DFT results

crystal & case & functional & remark & result \\
\hline
CCCHCHCO(ads) → CHCHCC(ads) + CO(ads) on Rh(100) & - & RPBE//rev-vdW-DF2 & - & activation barrier from the adsorbed reactant 0.33 eV \\
dissociation of adsorbed Co(CO)3(NO) into adsorbed Co(CO)3 and NO on the Al/Co-terminated CoAl(110) surface bearing 4.4 CO per nm² & supercell area of 0.91 nm² & optB88-vdW//rev-vdW-DF2 & the same calculation in rev-vdW-DF2 missed its lab check on clean surfaces' barriers; the saddle has no imaginary mode on a rigid slab & activation barrier from the adsorbed reactant 0.30 eV; energy of the transition state relative to the gas-phase reactant -2.33 eV \\
the reaction Ru(acac)2(CO)2* → Ru(CH3C(O)CHC(CH2)O)(acac)(CO)2* + H* on Ru(0001) precovered with 23.9 B per nm² & 1.59 nm² cell, acac: acetylacetonate & RPBE//rev-vdW-DF2 & the surface itself rearranges; the search may have missed a lower arrangement of the layer; the reactant is unbound in this method, so this means little & activation barrier from the adsorbed reactant 1.52 eV \\
MoOI2(ads) → MoOI(ads) + I(ads) on tetragonal MoSi2(110) (Mo/Si termination) & - & optB88-vdW//rev-vdW-DF2 & the same calculation in rev-vdW-DF2 missed its lab check; the saddle has no imaginary mode on a rigid slab & activation barrier from the adsorbed reactant 0.46 eV \\
reaction Al(N(CH3)2)2(dmap)* → Al(N(CH3)2)(dmap)* + N(CH3)2* on Al-terminated Ni2Al3(10-11) & dmap: 1-dimethylamino-2-propoxide & optB88-vdW//rev-vdW-DF2 & the same calculation in rev-vdW-DF2 missed its lab check; the barrier may be far too high, as the path may not begin at the reactant's lowest pose & activation barrier from the adsorbed reactant 1.11 eV; energy of the transition state relative to the gas-phase reactant -2.07 eV \\
reaction Ir(MeCp)(cod)* → Ir(MeCp)* + cod* on Ir(211) precovered with 7.7 NH per nm² & 1.82 nm² cell, cod: 1,5-cyclooctadiene & rev-vdW-DF2 & this method missed its lab check on clean surfaces' barriers; DFT didn't follow the whole path & activation barrier from the adsorbed reactant 1.60 eV; energy of the transition state relative to the gas-phase reactant 0.59 eV \\
loss of one F atom from adsorbed MoO2F2 to the Mo(110) surface, leaving MoO2F* and F*, at a zinc precoverage of 14.3 atoms per nm² & supercell area of 1.12 nm² & rev-vdW-DF2 & this method missed its lab check on clean surfaces' barriers & activation barrier from the adsorbed reactant 0.57 eV; energy of the transition state relative to the gas-phase reactant -0.55 eV; energy of the transition state less that on the clean surface, both relative to the gas 3.05 eV \\
surface reaction SiH3Cl_ad → SiH2Cl_ad + H_ad on Si-terminated Mo3Si(110) in the presence of 7.4 coadsorbed Br per nm² & supercell area of 1.35 nm² & optB88-vdW//rev-vdW-DF2 & the same calculation in rev-vdW-DF2 missed its lab check on clean surfaces' barriers; the layer rearranges into a higher form than its reference, and a lower one may exist & activation barrier from the adsorbed reactant 1.07 eV; reverse activation barrier from the separately adsorbed products 0.40 eV; energy of the transition state relative to the gas-phase reactant 0.73 eV \\